Simulation summary

Hf₃VC₄ [Pm3̄m, cubic], Zr_Hf, 1 in 12 / r²SCAN / substitution energy 0.25 eV
marcasite-type CoSe₂, Mg_Co, 1 in 8 / HSE06 (remark: doubtful: this method may have relaxed the cell to another structure than the given one) / substitution energy -1.34 eV
TaMo3 [P4/nmm], Ti substituting for Ta, 1 in 8 / BEEF-vdW (remark: doubtful: it includes the strain energy of another functional's geometry) / substitution energy -0.09 eV
Pt₂In₃ [P3̄m1, trigonal], Ir_Pt, 1 in 12 / TM (remark: doubtful: it includes the strain energy of another functional's geometry) / substitution energy 0.70 eV
FeAl₆ [Cmcm, orthorhombic], Zr_Al (site 2 of 3), 1 in 24 / PET-MAD-S 1.6 (machine-learned potential) / substitution energy -0.27 eV
Hf₄ZnN₃ [P6₃/mmc, hexagonal], C_N (site 2 of 2), 1 in 18 / PBEsol / substitution energy 1.50 eV
Ba2Ir3AgSn4 [C222], Bi substituting for Sn (site 1 of 3), 1 in 12 / optB86b-vdW (remark: doubtful: it includes the strain energy of another functional's geometry) / substitution energy 0.57 eV
RuAl₂ [I4/mmm, tetragonal], Ti_Al, 1 in 18 / PBEsol / substitution energy 0.54 eV
MgHf₅Ir₆ [C2/m, monoclinic], Pt_Ir (next to 6 Hf, 4 Ir and 2 Mg), 1 in 12 / r2SCAN+rVV10 / substitution energy 0.05 eV
Ag₂HgSnS₂Te₂ [Fmm2, orthorhombic], Cd_Ag, 1 in 8 / PBEsol / substitution energy -0.41 eV
YIrO4 [P21/c], S substituting for O (site 1 of 4), 1 in 32 / PBEsol / substitution energy 2.96 eV
Pd2Si [Fm-3m], Ga substituting for Si, 1 in 8 / r²SCAN / substitution energy 0.06 eV
Ga3Al2P2As3 [Cm], Zn substituting for Al (site 2 of 2), 1 in 6 / r²SCAN / substitution energy 1.35 eV
V₂TiMoO₈ [Cmm2, orthorhombic], F_O (site 3 of 4), 1 in 16 / PBEsol / substitution energy -0.46 eV
Pb3Sn2S3Te2 [Cm], As substituting for S (next to 5 Pb and 1 Sn), 1 in 9 / HSE06 (remark: doubtful: it includes the strain energy of another functional's geometry) / substitution energy 1.40 eV
SrCo₃Ge₂ [P6/mmm, hexagonal], As_Ge, 1 in 12 / PBEsol / substitution energy -0.37 eV
Sc₂InS₄ [I4₁/amd, tetragonal], Se_S, 1 in 16 / optB88-vdW (remark: doubtful: it includes the strain energy of another functional's geometry) / substitution energy 0.59 eV
Y₅Si₃ [Fmmm, orthorhombic], Ge_Si (10-fold site), 1 in 12 / OFR2 (remark: doubtful: it includes the strain energy of another functional's geometry) / substitution energy -0.39 eV
Y₂RuAgC [P4/mmm, tetragonal], Cu_Ag, 1 in 6 / PET-MAD-S 1.6 (machine-learned potential) / substitution energy 0.34 eV
Ta₁₀Ga₆C [P3̄1m, trigonal], Pb_Ga, 1 in 12 / PBEsol / substitution energy 2.23 eV
Mg₆RhIn₂ [P31m, trigonal], Ga_In, 1 in 12 / PBEsol / substitution energy -0.03 eV
Sr₄Zn [I4/mmm, tetragonal], Ga_Zn, 1 in 5 / AM05 / substitution energy -1.08 eV
YInO3 [P63cm], Cu substituting for In, 1 in 6 / HSE06 / substitution energy 3.66 eV
MgSnGe₂O₆ [R3, rhombohedral], Ga_Ge (site 2 of 2), 1 in 8 / SevenNet-l3i5 (machine-learned potential) / substitution energy -0.31 eV